Computed values

the capture of a free electron by vapor-phase MgCl(SH) with dissociation to MgCl⁻ + SH was studied in r²SCAN-D4//ωB97X-D3(BJ) (remark: not checked against measurements), where its E_th (thermochemical, 0 K) equals 2.04 eV.
An O atom (bonded to 3 In and 1 Ga; 2.52 Å from the defect) at an O vacancy holding one H (charge -1; as H on metal; the missing O was bonded to 2 In, 1 Ga and 1 Zn; nearest metals In at 1.3 Å, In at 2.1 Å, Ga at 2.3 Å, Zn at 2.7 Å and Ga at 3.4 Å) in amorphous InGaZnO4 generated with a cooling rate of 3 K/ps was studied in r²SCAN (remark: such values missed their lab check; a learned potential made the glass; metals trap two of the electrons, and in HSE06 such forms are almost never as stable as charge +1), where its C_Q(¹⁷O) equals -3.15 MHz and its η_Q equals 0.39.
Within scalar-relativistic r²SCAN, an isolated pair of neutral N and P atoms (lowest electronic state found, spin-unrestricted) is found to have a ⟨S²⟩ value at R = 0.8 Å of 0.00, a ⟨S²⟩ value at R = 0.9 Å of 0.00, a ⟨S²⟩ value at R = 1 Å of 0.00, a ⟨S²⟩ value at R = 1.1 Å of 0.00, a ⟨S²⟩ value at R = 1.2 Å of 0.00 and a ⟨S²⟩ value at R = 1.3 Å of 0.00.
a single Pt adatom on Co(0001) was studied in RPBE, where its nearest Co neighbor distance in the transition-state geometry of the most favorable hop equals 2.40 Å, its adatom height at the transition state of the easiest hop, relative to the clean surface's outermost atom equals 1.95 Å, its Bader charge at the transition state for the most favourable hop equals -0.50 e and its adatom local spin magnetic moment, magnitude, by Hirshfeld analysis at the saddle of the minimum-barrier hop equals 0.57 μ_B.
The reaction O-SiH(NMe2)2* → O-SiH(NMeCH2)* + HNMe2 (hydrogen transfer between ligands; following O-H* + SiH(NMe2)3 → O-SiH(NMe2)2* + HNMe2; the grafted Si is bonded to one O of the surface) on non-crystalline SiO2 with 4.1 surface OH per nm² (1.45 nm² cell) was studied in r²SCAN+rVV10 (remark: one patch of a glass that a learned potential made), where its d(H–N) at the TS (bond formed) equals 1.15 Å, its d(Si–C) at the TS (bond formed) equals 2.24 Å, its R(C-H) in the transition-state geometry, bond broken equals 1.71 Å, its R(Si-N) in the transition-state geometry, bond broken equals 1.84 Å and its lower bound on the imaginary vibrational wavenumber of the transition state equals 770 1/cm.
Within RPBE on r²SCAN geometries, V on Rh's site at the top of the slip by 1/6[11-2] on (111) in Rh (space group Fm-3m) (remark: not checked against measurements) is found to have a segregation energy at the site closest to the fault plane (negative = bound) of 0.066 eV and an E_seg at the most stable site near the fault, negative for binding of -0.115 eV.
Al on Ga's site in free-standing monolayer GaS was studied in r²SCAN+rVV10, where its q at E_F = E_VBM + E_g/2 equals 0.00 e.
The reaction GeH4(g) → GeH3* + H* (dissociative adsorption) at two bonded surface atoms (bare Si and bare Si) on Si(110) surface with its remaining dangling bonds terminated by H (1.25 nm² cell) was studied in HSE06-D3(BJ)//r²SCAN+rVV10 (remark: not checked against measurements), where its energy of adsorption before reaction, with negative values for bound states equals -0.49 eV and its reaction energy relative to the separated reactants equals -2.58 eV.
A hafnium–oxygen divacancy in ordered Hf0.5Zr0.5O2 (space group Pc, monoclinic) (polar orthorhombic phase, Hf and Zr in alternate (001) planes, charge -3, spin 1/2, on the O site with 2 Hf and 1 Zr at a mean 2.11 Å, about C1 symmetry, nucleus: O with 2 Hf at 2.05 to 2.25 Å and 2 Zr at 2.15 to 2.27 Å, 5.44 Å from the atom with the most spin) was studied in r²SCAN on HSE06 geometries, where its ¹⁷O C_Q equals -1.10 MHz and its ∫(ρ↑ − ρ↓) dV over the atom's Voronoi cell equals 0.011 electrons.
Within ωB97M-V without VV10//ωB97X-D3(BJ), gaseous Sn(OtBu) (name: (tert-butoxo)tin) (remark: not checked against measurements) is found to have a mean static electronic polarizability ⟨α⟩ of 15.5 Å³.
Within rev-vdW-DF2, cyclo[CCCHCHCH] on Si-terminated PtSi(011) (axes b < a < c) is found to have a q_Bader(ads) of -1.56 e, a ΔΦ (after minus before adsorption) at one adsorbate per 1.58 nm² of -0.09 eV and an ω_max of the adsorbate (harmonic) of 3130 1/cm.
Within B2GP-PLYP-D3(BJ)//ωB97X-D3(BJ), gaseous TaCl(OEt)⁻ (triplet, anion of: chloro(ethoxo)tantalum) (remark: the singlet is spin-contaminated, so the true gap is probably about twice this; a ground state's spin is unsure) is found to have a ΔE(triplet → singlet) excluding zero-point energy of 0.21 eV.
the elementary step *Al(CH3)3Cl + *WOCl3 → *Al(CH3)2Cl + *WO(CH3)Cl3 on the W(110) surface was studied in r²SCAN+rVV10//rev-vdW-DF2 (remark: the same calculation in rev-vdW-DF2 missed its lab check; a bond is so stretched that an adsorbate may be little more than its pieces; the barrier may be far too high, as the path may not begin at the reactant's lowest pose; only an estimate, as no saddle converged; further bonds break past the saddle), where its E_act vs. separately adsorbed reactants equals 3.46 eV.
adsorbed W(CO)3 on Si-terminated tetragonal WSi2(112) was studied in rev-vdW-DF2, where its q_Bader(ads) equals -0.05 e, its ΔΦ (after minus before adsorption) at one adsorbate per 1.24 nm² equals 0.30 eV and its ω_max of the adsorbate (harmonic) equals 1981 1/cm.
An In atom (bonded to 6 O; 3.34 Å from the defect) at an O vacancy holding one H (charge -1; as H on metal; the missing O was bonded to 3 In; nearest metals In at 2.1 Å, In at 2.2 Å, In at 2.3 Å, In at 2.6 Å and In at 3.6 Å) in amorphous In-Ga-Zn oxide (In:Ga:Zn = 10:1:1) was studied in r²SCAN (remark: such values missed their lab check, which had only other elements; a learned potential made the glass; it may ionize in a larger cell; metals trap two of the electrons, and in HSE06 such forms are almost never as stable as charge +1; the sign means little, as η is near 1), where its ¹¹⁵In nuclear quadrupole coupling constant (C_Q) equals 122 MHz and its η_Q equals 0.99.
H2O adsorbed on a full inhibitor layer of hexanethiol (bound by HexSH + OH* → C6H13S* + H2O; 4.2 per nm²) on non-crystalline HfO2 with 6.7 surface OH groups per square nanometer (1.19 nm² cell, gas at 10 Pa) was studied in transition-state theory on optB88-vdW//r²SCAN+rVV10 (remark: r2SCAN+rVV10 missed its lab check on layers' densities and losses; one patch of a glass that a learned potential made), where its base-10 logarithm of the equilibrium fractional coverage of the intact adsorbate at 250 °C, without reactions equals -6.0.
Within r²SCAN, the C-H pair (interstitial C and interstitial H) in Cu (space group Fm-3m, cubic) (108-site supercell, 4.38 Å apart, sharing no host neighbours, C beside 6 Cu, H beside 6 Cu) is found to have an excess relaxation volume of the pair over the two separated defects combined of 0.0 Å³, a largest displacement among the host lattice atoms of 0.12 Å, a q_Bader(C) of -0.93 e, a minimum C-Cu distance of 1.90 Å, a q_Bader(H) of -0.28 e and a minimum H-Cu distance of 1.82 Å.
The reaction O-[C6H11]* + MoO2Cl2 → O-MoOCl2(O[C6H11])* at a full inhibitor layer of 3-hexyne (bound by hexyne + H* → C6H11*; 2.7 per nm²), less one molecule per cell, on non-crystalline TiO2 with 4.1 surface OH groups per square nanometer (1.46 nm² cell) was studied in rev-vdW-DF2//r²SCAN+rVV10 (remark: not checked against measurements; its electronic state is in doubt; one patch of a glass that a learned potential made), where its energy of the transition state with respect to the separated reactants equals 0.86 eV and its barrier height measured from the adsorbed state equals 1.59 eV.
Within ωB97X-D3(BJ), gaseous RhH(NH2)Cp is found to have an electric dipole magnitude of 2.18 D.
Within r²SCAN, a Zn atom (neighbours O at 1.86, 1.90 and 1.95 Å; nearest metal Zn at 2.68 Å; 2.42 Å from the defect) at an O vacancy (charge +1; the missing O was bonded to 1 In and 3 Zn; nearest metals Zn at 2.0 Å, In at 2.0 Å, Zn at 2.3 Å, Zn at 2.4 Å and Zn at 3.6 Å) in amorphous In-Zn-O with In:Zn = 1:5 (remark: a learned potential made the glass; this form is never the stable one in HSE06) is found to have a s contribution to the local spin moment in the PAW sphere of 0.003 electrons, a p spin population ρ_p inside the atom's PAW sphere of 0.010 electrons and a spin-up minus spin-down d occupation in the atom's PAW sphere of 0.007 electrons.
Within RPBE//rev-vdW-DF2, Ru(dmbd)(CO)3 adsorbed on Ru(0001) (dmbd: 2,3-dimethylbutadiene) (remark: the same calculation in rev-vdW-DF2 missed its lab check; a ligand is bound by another atom than usual; some starts fell apart, so it may be short-lived) is found to have a ΔE_ads (negative for stable adsorption) of -0.92 eV and a ΔE_form (ref. Ru(s), CH4(g), H2O(g), H2(g)) of 11.27 eV.
The etch step (*N)2(*NH)SiF + NH3(g) → (*N)2SiF(NH2)···*NH2 (NH3 adding across the Si-N back bond (to *NH)) on β-Si3N4(0001) with 6.0 NH2 and 6.0 NH per nm² (1.50 nm² cell) was studied in HSE06-D3(BJ)//r²SCAN+rVV10, where its theoretical electronic gap of the starting thin slab model, counting surface states equals 4.30 eV, its slab HOMO energy vs. vacuum before the reaction step equals -5.05 eV, its lowest unoccupied orbital energy of the initial slab on the absolute vacuum scale equals -0.74 eV, its theoretical electronic gap of the thin slab model at the TS geometry, counting surface states equals 4.11 eV and its theoretical HOMO–LUMO gap of the thin slab with the reaction products adsorbed, including surface states equals 4.14 eV.
Within rev-vdW-DF2//r²SCAN+rVV10, the reaction MoCl4* → MoCl3* + Cl* (further dissociation; following MoCl5 → MoCl4* + Cl*; the grafted Mo is bonded to four Al of the surface) on clean Al(111) (1.10 nm² cell) (remark: not checked against measurements; other bonds change too) is found to have a ΔE_rxn of 0.19 eV.
Within HSE06, interstitial O2 in an amorphous In–Ga–Zn oxide with atomic ratio In:Ga:Zn = 1:3:6 (at a site beside a void where it rests at charge 0 as a triplet O2 molecule, with O bonded to no metal, and O bonded to no metal) (remark: a learned potential made the glass; not checked against measurements, and a related check on crystals missed; one site in one model) is found to have a transition level ε(0/−2) measured down from the CBM of 0.51 eV, a transition level ε(0/−1) measured down from the CBM of 0.30 eV and a transition level ε(−1/−2) measured down from the CBM of 0.72 eV.
Within HSE06, a Si dangling bond (backed by two Si and one Ge) with added Cl near the interface of HfO2/SiO2 on Si0.75Ge0.25(001) strained to Si (0.5 Å into the Si0.75Ge0.25 from interface 1, the upper (001) face of Si0.75Ge0.25 against SiO2) (remark: one site in one model) is found to have a net spin moment of the cell at charge 0 of 0.00 μ_B, a length of the shortest bond formed by the Cl atom, with Si, charge state 0 of 2.068 Å and an IAO partial charge on Cl (charge state 0) of -0.28 e.
Within TASK on r²SCAN geometries, InGaZnO4 (R3m) containing 3.1×10²¹ cm⁻³ of Sn_Zn defects (25% of Zn sites) (crystal with Ga and Zn in separate layers, periodic array of neutral dopants, at the undoped r2SCAN lattice, no spin-orbit coupling) (remark: not checked against measurements; one dopant per cell can't show mixed charge states) is found to have a number of free charge carriers in the host bands per impurity atom of 0.00.
the aqueous cleavage of the Si-N bond of Si(OH)3-NHSiF3 (a cluster model of silicon nitride) by water (3 further explicit waters, in pure water, associative path) was studied in ωB97M-V/SMD//B3LYP-D4 (remark: this method missed its lab check), where its electronic energy of the pre-reaction complex with respect to the separated reactants equals -43.4 kJ/mol, its electronic energy of the first transition structure (Si–O formation accompanied by 2 H transfers) measured from the reactants at infinite separation equals 20.6 kJ/mol, its electronic energy of INT (adduct) relative to infinitely separated reactants equals 14.6 kJ/mol, its electronic energy of the second transition state (Si–N bond breaking with hydrogen transfer) with respect to the isolated reactants equals 25.5 kJ/mol and its electronic energy ΔE of the product complex referenced to the free reactants equals -65.5 kJ/mol.
Within PBE0-D3(BJ) on r²SCAN+rVV10 geometries, one H2O molecule in borophosphosilicate glass with three B and two P to 14 Si (modelled as Si28B6P4O75) (at one cell's bottleneck, in a ring of 5 Si, 1 B, 1 P and 7 O atoms, centred 2.12 Å from the nearest atom of the undisturbed glass, closest contact H to O 1.91 Å) (remark: not checked against measurements; the glass is a bond-switching model; a lower path may be missing) is found to have a permeation energy barrier ΔE_perm (top of the easiest pathway through the glass, with the free gas as zero) of 0.13 eV and a migration energy E_m (deepest site to the peak of the lowest-barrier path across the glass) of 0.73 eV.
Within RPBE, P at the Σ5 (310)[001] symmetric tilt grain boundary in fcc Ir (one solute atom per 0.94 nm²) (remark: the same calculation in r2SCAN missed its lab check) is found to have an E_seg,min (from a bulk Ir substitutional site, negative if bound) of -2.15 eV.
Within PBE0-D3(BJ)//ωB97X-D3(BJ), the dissociative attachment process e + PtOF → F + PtO⁻ in the gas phase (remark: not checked against measurements; a ground state's spin is unsure) is found to have an E_th (thermochemical, 0 K) of 1.82 eV.
A Ga atom (bonded to 4 O; 2.56 Å from the defect) at an O vacancy holding two H (charge +2; as one H on metal and a hydroxyl; the missing O was bonded to 3 In and 1 Ga; nearest metals Ga at 1.8 Å, In at 2.3 Å, In at 2.5 Å, In at 2.5 Å and Ga at 3.6 Å) in amorphous indium gallium zinc oxide with an atomic ratio of In:Ga:Zn = 2:1:2 was studied in r²SCAN (remark: not checked against measurements; a learned potential made the glass; without the cell's charged background, about 0.2 eV higher per unit of positive charge; with the core hole its sign may differ), where its initial-state ΔBE(Ga 1s) vs. the Ga mean in the defect-free film equals 0.19 eV and its defect-induced initial-state shift in the Ga 1s binding energy of the same atom equals 0.33 eV.
Within ωB97M-V/SMD//B3LYP-D4, the aqueous cleavage of the Si-H bond of Si(OH)2F-H by HF2⁻ (3 further explicit waters, etchant at 1 mol/L, associative path) (remark: this method missed its lab check) is found to have an electronic energy of the pre-reaction complex with respect to the separated reactants of -56.1 kJ/mol, a ΔE‡_el (separated reactants → TS1, Si-F bond formation) of -44.5 kJ/mol, an electronic energy of INT (adduct) relative to infinitely separated reactants of -66.6 kJ/mol, a relative electronic energy of TS2 (Si–H scission with H transfer, separated reactants = 0) of -6.6 kJ/mol and an electronic energy ΔE of the product complex referenced to the free reactants of -145.8 kJ/mol.